Computed values

thermal ALD of MoSi2 on Si-terminated tetragonal MoSi2(112) from MoBr4, then Si3H8, doses: 10 Pa for 2 s then 100 Pa for 10 s, with 5 s purges
functional: a mean-field microkinetic model on rev-vdW-DF2 (worse than guessing on published processes)
remark: this model missed its lab check; growth from the precursor alone may be false; some by-products' volatility is assumed; saturation is unsure, as dense layers rebuild the surface; no growth of MoSi2, with solid MoBr2 favoured; that may be false, as this functional puts deposition too far uphill
net Mo deposition per ALD cycle at 100 °C: 0.00 atoms/nm²
net Si deposition per ALD cycle at 100 °C: 0.00 atoms/nm²

thermal (plasma-free) ALD of Mo on Mo(110), MoBr4 + (CH3)2NNH2 chemistry, doses: 10 Pa for 2 s then 100 Pa for 10 s, with 5 s purges
functional: a mean-field microkinetic model on rev-vdW-DF2 (worse than guessing on published processes)
remark: this model missed its lab check; no growth of Mo, with solid MoBr2 favoured; that may be false, as this functional puts deposition too far uphill
net Mo deposition per ALD cycle at 100 °C: 0.00 atoms/nm²

thermal-mode ALD of Mo3Si, step 1 MoO2Cl2, step 2 SiH2I2, on the Si-terminated Mo3Si(110) growth surface, doses: 10 Pa for 2 s then 100 Pa for 10 s, with 5 s purges
functional: a mean-field microkinetic model on optB88-vdW//rev-vdW-DF2 (worse than guessing on published processes)
remark: this model missed its lab check; some by-products' volatility is assumed; saturation is unsure, as dense layers rebuild the surface; no growth of Mo3Si, with solid SiO2 favoured; that may be false, as this functional puts deposition too far uphill; not yet steady; the outcome rests on a by-product's vapour pressure, which is very unsure
net Mo deposition per ALD cycle at 100 °C: 0.0077 atoms/nm²
net Si deposition per ALD cycle at 100 °C: 0.015 atoms/nm²